Calculated properties

Crystal	Space group	Case	Theory	Remark	Result
tetragonal ZnCdTe2	P-4m2	biaxially strained by -2.4% in the (110) plane	bond-order (force field)	-	average volume per atom 29.9 Å³/atom
monoclinic Ta2LuLaO8	C2	-	MACE-MPA-0 (machine-learned potential)	without LO-TO splitting	top zone-centre optical mode 785 1/cm
TiNbCo4	Pmma	+0.8% biaxial strain in the (010) plane	PBEsol	-	electronic density of states near the Fermi level (within about 0.4 eV) 1.452 states/eV per atom; spin polarisation near the Fermi level -12.10 %; max. atomic spin moment ms 0.475 μB; E(ε) − E(0) 1.885 meV atom⁻¹; average in-plane stress (tensile positive) 3.408 GPa
rhombohedral VInO3	R3c	-3.6% uniaxial deformation along [0001]	PBEsol	-	electronic density of states near the Fermi level (within about 0.2 eV) 0.579 states/eV per atom; spin polarisation near the Fermi level 94.66 %; max. atomic spin moment ms 1.423 μB; E(ε) − E(0) 4.653 meV atom⁻¹; uniaxial stress σ (positive in tension) -3.554 GPa
cubic GaMg3P	Pm-3m	-	RPBE+SOC	-	electronic density of states near the Fermi level (within about 0.2 eV) 0.519 states/eV per atom
CrNbTe2O10	P4	-	PBEsol	-	average volume per atom 12.7 Å³/atom
In2GaNAs2	P3m1	-	r²SCAN	-	electronic density of states near the Fermi level (within about 0.4 eV) 0.083 states/eV per atom
rhombohedral H2HfWO6	R-3	-	PET-MAD-S 1.6 (machine-learned potential)	-	lowest optical-branch frequency at the BZ center (negative for an imaginary mode) -1502 1/cm
monoclinic Nb2Ta3C5	C2/m	-	TPSS	-	computed energy band gap 0.00 eV
SnPbGeTe4	-	two-dimensional structure, +0.8% in-plane biaxial strain	PBEsol	doubtful	WF 5.18 eV
Al2PAs	P3m1	-	PBE	without LO-TO splitting	top zone-centre optical mode 404 1/cm
MgZn2-type Ru2Sc	-	-	PET-OMat-S (machine-learned potential)	-	formation enthalpy -0.37 eV atom⁻¹
rhombohedral Cu8Ag2TaY	R3m	biaxially strained by -1% in the (0001) plane	PBE	-	electronic density of states near the Fermi level (within about 0.4 eV) 0.443 states/eV per atom; E(ε) − E(0) 2.391 meV atom⁻¹; average in-plane stress (tensile positive) -2.492 GPa
monoclinic Cu3Au7	C2	biaxially strained by +3% in the (100) plane	EAM (force field)	-	E(ε) − E(0) 10.85 meV atom⁻¹; average in-plane stress (tensile positive) 3.726 GPa
cubic CsCdF3 (cesium cadmium fluoride)	Pm-3m	-	LDA	without LO-TO splitting	top zone-centre optical mode 412 1/cm
tetragonal MoLa2SbSe2	P-4m2	-	MACE-MPA-0 (machine-learned potential)	-	lowest optical-branch frequency at the BZ center (negative for an imaginary mode) 26.07 1/cm